Relaxed structures from a DFT study of CO adsorbed on Al/Rh-terminated RhAl(110) precovered with 11.9 Al per nm²

They can include metastable forms and reference structures, such as a clean host or a free molecule. Learned potentials proposed many of the starting structures, and made any amorphous part.

A slab (Al44CORh32), relaxed in rev-vdW-DF2 with the first 32 atoms held:
78
Lattice="10.3569 0 0 -3.4523 9.7646 0 0 0 25" pbc="T T F"
Rh 0.863 1.221 6
Al 3.452 1.221 6
Rh 6.042 1.221 6
Al 8.631 1.221 6
Al 0 3.662 6
Rh 2.589 3.662 6
Al 5.178 3.662 6
Rh 7.768 3.662 6
Rh -0.863 6.103 6
Al 1.726 6.103 6
Rh 4.315 6.103 6
Al 6.905 6.103 6
Al -1.726 8.544 6
Rh 0.863 8.544 6
Al 3.452 8.544 6
Rh 6.042 8.544 6
Al 0 0 8.114
Rh 2.589 0 8.114
Al 5.178 0 8.114
Rh 7.768 0 8.114
Rh -0.863 2.441 8.114
Al 1.726 2.441 8.114
Rh 4.315 2.441 8.114
Al 6.905 2.441 8.114
Al -1.726 4.882 8.114
Rh 0.863 4.882 8.114
Al 3.452 4.882 8.114
Rh 6.042 4.882 8.114
Rh -2.589 7.324 8.114
Al 0 7.324 8.114
Rh 2.589 7.324 8.114
Al 5.179 7.324 8.114
Rh 0.854 1.234 10.215
Al 3.457 1.229 10.209
Rh 6.054 1.212 10.192
Al 8.64 1.225 10.221
Rh 2.55 3.682 10.236
Al 5.174 3.656 10.203
Rh 7.776 3.658 10.21
Rh -0.844 6.094 10.236
Rh 4.303 6.105 10.21
Al 6.904 6.113 10.232
Al -1.734 8.536 10.231
Rh 0.867 8.537 10.206
Al 3.454 8.541 10.215
Rh 6.051 8.538 10.208
Al -0.001 3.674 10.284
Al 1.713 6.096 10.267
Rh 2.595 0.012 12.284
Rh 4.366 2.418 12.275
Al 3.439 4.862 12.337
Rh 6.011 4.873 12.296
Al 8.572 4.896 12.323
Rh 2.596 7.348 12.347
Rh 4.347 9.756 12.294
Al 0.019 0.005 12.399
Al 5.179 0.007 12.396
Al 1.711 2.417 12.392
Al 6.894 2.441 12.388
Rh 9.462 2.44 12.387
Rh -2.574 7.313 12.377
Al 5.187 7.307 12.386
Al 0.026 7.372 12.369
Rh 0.849 4.868 12.585
Al 3.316 1.25 14.423
Al 8.548 1.147 14.472
Al 4.956 3.861 14.456
Al 6.776 5.84 14.504
Al 3.419 8.665 14.477
Al -1.669 8.803 14.494
Al -0.791 3.625 14.564
Al 2.387 6.239 14.551
Al 2.256 3.579 14.835
C 0.669 5.327 14.898
Al -1.049 6.362 14.947
Al 5.903 1.404 14.97
Al 6.108 8.418 14.95
O 0.649 4.011 15.667

A slab (Al44CORh32), relaxed in rev-vdW-DF2 with the first 32 atoms held:
78
Lattice="10.3569 0 0 -3.4523 9.7646 0 0 0 25" pbc="T T F"
Rh 0.863 1.221 6
Al 3.452 1.221 6
Rh 6.042 1.221 6
Al 8.631 1.221 6
Al 0 3.662 6
Rh 2.589 3.662 6
Al 5.178 3.662 6
Rh 7.768 3.662 6
Rh -0.863 6.103 6
Al 1.726 6.103 6
Rh 4.315 6.103 6
Al 6.905 6.103 6
Al -1.726 8.544 6
Rh 0.863 8.544 6
Al 3.452 8.544 6
Rh 6.042 8.544 6
Al 0 0 8.114
Rh 2.589 0 8.114
Al 5.178 0 8.114
Rh 7.768 0 8.114
Rh -0.863 2.441 8.114
Al 1.726 2.441 8.114
Rh 4.315 2.441 8.114
Al 6.905 2.441 8.114
Al -1.726 4.882 8.114
Rh 0.863 4.882 8.114
Al 3.452 4.882 8.114
Rh 6.042 4.882 8.114
Rh -2.589 7.324 8.114
Al 0 7.324 8.114
Rh 2.589 7.324 8.114
Al 5.179 7.324 8.114
Rh 0.86 1.234 10.228
Al 3.453 1.233 10.231
Rh 6.04 1.215 10.211
Al -0.019 3.649 10.242
Rh 2.584 3.665 10.203
Al 5.186 3.676 10.248
Rh 7.76 3.666 10.229
Rh -0.877 6.099 10.205
Al 1.717 6.099 10.211
Rh 4.324 6.085 10.214
Al 6.916 6.104 10.239
Rh 0.863 8.547 10.202
Al 3.451 8.549 10.242
Al -1.715 8.559 10.227
Rh 6.045 8.554 10.202
Al 8.626 1.215 10.265
Al 5.141 7.36 12.247
Al -0.005 0.039 12.339
Al 6.899 2.38 12.297
Rh 4.312 2.5 12.33
Rh 0.828 4.882 12.294
Al -0.01 7.341 12.347
Rh 2.543 7.275 12.327
Rh -2.552 7.374 12.314
Rh 2.632 0.034 12.356
Al 1.742 2.438 12.415
Rh 9.469 2.462 12.404
Al 3.451 4.89 12.383
Al 8.591 4.853 12.446
Rh 6.057 4.979 12.44
Al 1.728 9.728 12.369
Rh 4.285 9.726 12.402
C 7.398 5.092 14.356
Al 3.627 0.998 14.512
Al 5.397 3.394 14.451
Al 0.274 3.574 14.486
Al 1.631 6.025 14.452
Al 6.362 6.81 14.491
Al -1.956 8.842 14.481
Al 3.684 7.8 14.569
Al 6.429 0.598 14.825
Al 8.286 2.491 14.826
Al -1.246 6.227 14.754
Al 5.664 9.6 14.81
Al 2.839 3.528 15.062
O 7.078 3.907 15.16

A slab (Al44CORh32), relaxed in rev-vdW-DF2 with the first 32 atoms held:
78
Lattice="10.3569 0 0 -3.4523 9.7646 0 0 0 25" pbc="T T F"
Rh 0.863 1.221 6
Al 3.452 1.221 6
Rh 6.042 1.221 6
Al 8.631 1.221 6
Al 0 3.662 6
Rh 2.589 3.662 6
Al 5.178 3.662 6
Rh 7.768 3.662 6
Rh -0.863 6.103 6
Al 1.726 6.103 6
Rh 4.315 6.103 6
Al 6.905 6.103 6
Al -1.726 8.544 6
Rh 0.863 8.544 6
Al 3.452 8.544 6
Rh 6.042 8.544 6
Al 0 0 8.114
Rh 2.589 0 8.114
Al 5.178 0 8.114
Rh 7.768 0 8.114
Rh -0.863 2.441 8.114
Al 1.726 2.441 8.114
Rh 4.315 2.441 8.114
Al 6.905 2.441 8.114
Al -1.726 4.882 8.114
Rh 0.863 4.882 8.114
Al 3.452 4.882 8.114
Rh 6.042 4.882 8.114
Rh -2.589 7.324 8.114
Al 0 7.324 8.114
Rh 2.589 7.324 8.114
Al 5.179 7.324 8.114
Rh 0.865 1.223 10.214
Al 3.457 1.23 10.233
Rh 6.036 1.218 10.199
Al 8.633 1.22 10.207
Al 5.162 3.659 10.238
Rh 7.763 3.671 10.198
Rh -0.848 6.097 10.22
Rh 4.312 6.091 10.231
Al 6.903 6.108 10.214
Rh 0.863 8.542 10.197
Al 3.455 8.537 10.205
Rh 6.047 8.543 10.207
Al -1.722 8.55 10.211
Al 0.014 3.67 10.251
Rh 2.592 3.668 10.267
Al 1.728 6.075 10.265
Al 6.924 2.428 12.326
Rh 9.467 2.42 12.316
Rh 6.068 4.871 12.335
Rh -2.571 7.334 12.302
Rh 2.606 7.35 12.313
Rh -0.859 9.764 12.321
Rh 4.305 9.761 12.291
Al 0.005 0.004 12.401
Al 1.705 2.427 12.383
Rh 4.365 2.419 12.372
Al 8.624 4.868 12.358
Al 0.029 7.347 12.355
Al 5.186 7.307 12.379
Al 1.712 9.742 12.399
Rh 0.833 4.893 12.465
Al 3.456 4.869 12.613
Al 8.618 1.19 14.442
Al 5.377 3.706 14.421
Al 6.928 6.077 14.394
Al 3.492 8.526 14.428
Al 3.338 1.11 14.494
Al 1.959 6.251 14.476
Al -1.657 8.598 14.461
Al -0.478 3.532 14.556
Al -0.754 6.112 14.869
Al 5.941 1.159 14.994
Al 2.022 3.342 15.034
C 3.325 4.892 14.956
Al 6.099 8.524 15.043
O 4.463 4.728 15.651

A slab (Al44CORh32), relaxed in rev-vdW-DF2 with the first 32 atoms held:
78
Lattice="10.3569 0 0 -3.4523 9.7646 0 0 0 25" pbc="T T F"
Rh 0.863 1.221 6
Al 3.452 1.221 6
Rh 6.042 1.221 6
Al 8.631 1.221 6
Al 0 3.662 6
Rh 2.589 3.662 6
Al 5.178 3.662 6
Rh 7.768 3.662 6
Rh -0.863 6.103 6
Al 1.726 6.103 6
Rh 4.315 6.103 6
Al 6.905 6.103 6
Al -1.726 8.544 6
Rh 0.863 8.544 6
Al 3.452 8.544 6
Rh 6.042 8.544 6
Al 0 0 8.114
Rh 2.589 0 8.114
Al 5.178 0 8.114
Rh 7.768 0 8.114
Rh -0.863 2.441 8.114
Al 1.726 2.441 8.114
Rh 4.315 2.441 8.114
Al 6.905 2.441 8.114
Al -1.726 4.882 8.114
Rh 0.863 4.882 8.114
Al 3.452 4.882 8.114
Rh 6.042 4.882 8.114
Rh -2.589 7.324 8.114
Al 0 7.324 8.114
Rh 2.589 7.324 8.114
Al 5.179 7.324 8.114
Rh 0.851 1.223 10.21
Al 3.452 1.231 10.233
Rh 6.06 1.211 10.236
Al 0.002 3.659 10.215
Rh 2.599 3.656 10.209
Al 5.17 3.654 10.232
Rh 7.772 3.655 10.206
Rh -0.851 6.095 10.193
Al 1.735 6.108 10.221
Rh 4.307 6.116 10.215
Al 6.909 6.111 10.209
Al -1.731 8.538 10.203
Rh 0.871 8.54 10.21
Rh 6.002 8.564 10.236
Al 8.618 1.214 10.267
Al 3.451 8.556 10.284
Al 5.12 0.015 12.323
Rh -0.856 2.465 12.347
Rh 0.894 4.875 12.294
Rh 6.047 4.894 12.285
Rh -2.539 7.3 12.276
Al 6.892 9.745 12.336
Rh -0.894 9.755 12.295
Al 1.735 2.424 12.386
Rh 4.33 2.431 12.377
Al 6.931 2.489 12.369
Al -1.726 4.889 12.396
Al 3.471 4.887 12.4
Al -0.011 7.323 12.389
Rh 2.558 7.322 12.387
Al 5.164 7.299 12.39
Rh 4.302 9.75 12.586
Al 6.768 6.132 14.424
Al 3.326 0.957 14.504
Al -0.034 3.783 14.477
Al 5.234 3.921 14.494
Al 1.642 6.03 14.472
Al -1.949 8.745 14.456
Al 9.298 1.355 14.554
Al 2.659 8.509 14.565
Al 5.707 8.461 14.834
C 7.576 0.446 14.893
Al 2.656 3.535 14.949
Al 5.857 1.482 14.951
Al -1.002 6.287 14.97
O 4.101 8.892 15.664

A slab (Al44CORh32), relaxed in rev-vdW-DF2 with the first 32 atoms held:
78
Lattice="10.3569 0 0 -3.4523 9.7646 0 0 0 25" pbc="T T F"
Rh 0.863 1.221 6
Al 3.452 1.221 6
Rh 6.042 1.221 6
Al 8.631 1.221 6
Al 0 3.662 6
Rh 2.589 3.662 6
Al 5.178 3.662 6
Rh 7.768 3.662 6
Rh -0.863 6.103 6
Al 1.726 6.103 6
Rh 4.315 6.103 6
Al 6.905 6.103 6
Al -1.726 8.544 6
Rh 0.863 8.544 6
Al 3.452 8.544 6
Rh 6.042 8.544 6
Al 0 0 8.114
Rh 2.589 0 8.114
Al 5.178 0 8.114
Rh 7.768 0 8.114
Rh -0.863 2.441 8.114
Al 1.726 2.441 8.114
Rh 4.315 2.441 8.114
Al 6.905 2.441 8.114
Al -1.726 4.882 8.114
Rh 0.863 4.882 8.114
Al 3.452 4.882 8.114
Rh 6.042 4.882 8.114
Rh -2.589 7.324 8.114
Al 0 7.324 8.114
Rh 2.589 7.324 8.114
Al 5.179 7.324 8.114
Rh 0.863 1.22 10.208
Al 3.457 1.228 10.246
Rh 6.023 1.228 10.239
Al 8.624 1.21 10.228
Al 0.003 3.663 10.211
Rh 2.606 3.651 10.227
Al 5.172 3.656 10.246
Rh 7.76 3.667 10.211
Rh -0.858 6.102 10.201
Al 1.726 6.095 10.214
Rh 4.325 6.095 10.218
Al 6.911 6.11 10.217
Al -1.721 8.547 10.213
Rh 0.868 8.545 10.212
Al 3.456 8.549 10.233
Rh 6.034 8.551 10.217
Rh -0.863 2.441 12.306
Al 6.939 2.425 12.336
Rh 0.865 4.868 12.304
Rh 6.072 4.902 12.349
Rh -2.569 7.334 12.295
Rh 2.588 7.301 12.308
Rh -0.859 9.76 12.323
Al 0.002 0.009 12.4
Al 1.708 2.402 12.379
Al -1.71 4.885 12.395
Al 3.478 4.897 12.399
Al 0.012 7.319 12.404
Al 5.181 7.326 12.393
Al 1.711 9.729 12.405
Rh 4.304 9.754 12.374
Rh 4.322 2.475 12.46
Al 5.542 3.663 14.404
Al 6.9 6.14 14.437
Al 3.41 1.017 14.523
Al 8.709 1.376 14.487
Al -0.049 3.589 14.458
Al 1.779 6.116 14.461
Al 3.381 8.327 14.486
Al -1.694 8.598 14.454
Al 2.601 3.559 14.797
Al 6.085 1.072 14.915
Al -0.844 6.096 14.991
Al 5.993 8.613 14.965
C 4.467 3.943 16.074
O 4.387 4.173 17.224
